Computed values

NiCp(NO) adsorbed on Si-terminated NiSi2(111) precovered with 15.6 Si per nm², 1.15 nm² surface supercell by rev-vdW-DF2 (remark: this method missed its lab check on clean surfaces; the surface itself rearranges) => adsorption energy (negative if bound) -1.40 eV, change in adsorption energy from the clean surface (positive if weaker) 0.14 eV
EtSH adsorbed on GaN(0001), with three Cl for every four top Ga atoms, undissociated, 0.95 molecules/nm² by RPBE-D3//r2SCAN+rVV10 (remark: not checked against measurements; the slab has an unscreened polarization field) => adsorption energy (negative if bound) -0.27 eV
CH$_{3}$CH$_{2}$OH on PF$_{3}$-precovered Ir(111) (2.9 PF$_{3}$/nm²), 1.03 nm² surface supercell by rev-vdW-DF2 (remark: this method missed its lab check on clean surfaces) => adsorption energy (negative if bound) -0.84 eV, change in adsorption energy from the clean surface (positive if weaker) -0.06 eV
CHF3 adsorbed on bare rutile SnO2(110), coverage 0.78 per nm², intact by RPBE-D3//r2SCAN+rVV10 (remark: not checked against measurements; depends on the slab's thickness) => adsorption energy (negative if bound) -0.38 eV
aniline adsorbed on AlN(0001), with OH on three in four of the top Al atoms and H2O on the rest, undissociated, 1.00 molecules/nm² by rev-vdW-DF2//r2SCAN+rVV10 (remark: not checked against measurements; the slab has an unscreened polarization field; the surface is metastable, as it has a lower form) => adsorption energy (negative if bound) -0.62 eV
AlCl3 adsorbed on Al-terminated θ-CuAl2(001) precovered with 2.2 Me-amd per nm², 1.83 nm² cell, Me-amd: N,N'-dimethylacetamidinate by rev-vdW-DF2 (remark: this method missed its lab check on clean surfaces; the layer has a lower arrangement that the search missed) => adsorption energy (negative if bound) -2.25 eV
NO* on tmm-precovered Ru(0001) (2.9 tmm/nm²), 1.02 nm² cell, tmm: trimethylenemethane by r2SCAN+rVV10//rev-vdW-DF2 (remark: the same calculation in rev-vdW-DF2 missed its lab check on clean surfaces) => adsorption energy (negative if bound) -2.89 eV, change in adsorption energy from the clean surface (positive if weaker) 0.01 eV
SiH3(NMe2) adsorbed on bare TaC(100), undissociated, 0.78 molecules/nm² by r2SCAN+rVV10 (remark: this method missed its lab check) => adsorption energy (negative if bound) -2.21 eV
MgCp2 adsorbed on bare wurtzite ZnO(10-10), coverage 0.75 per nm², intact by ωB97M-V//r2SCAN+rVV10 (remark: not checked against measurements; partly dissociated, with a bond stretched by over 18%) => adsorption energy (negative if bound) -3.26 eV
atomic Cl adsorbed on Al-terminated Al3Ti(110) precovered with 10.7 C per nm², 1.4 nm² cell by optB88-vdW//rev-vdW-DF2 (remark: the same calculation in rev-vdW-DF2 missed its lab check on clean surfaces; the surface itself rearranges; the layer rearranges into a lower form than its reference; the layer has a lower arrangement that the search missed; may include a further rebuilding of the surface) => adsorption energy (negative if bound) -4.76 eV
H$_{2}$ adsorbate on RuSi(110) in the CsCl structure, terminated by both Ru and Si, carrying 8.2 preadsorbed Cl per nm², 0.97 nm² surface supercell by optB88-vdW//rev-vdW-DF2 (remark: the same calculation in rev-vdW-DF2 missed its lab check on clean surfaces; the layer rearranges into a higher form than its reference, and a lower one may exist; the layer has a lower arrangement that the search missed; the search may have missed a lower arrangement of the layer) => adsorption energy (negative if bound) -0.25 eV, change in adsorption energy from the clean surface (positive if weaker) 0.01 eV
AlFI2 adsorbed on Al-terminated Ni2Al3(10-11) by rev-vdW-DF2 (remark: this method missed its lab check) => adsorption energy (negative if bound) -2.79 eV, formation energy (against Al(s), HF(g), HI(g) and H2(g)) -5.83 eV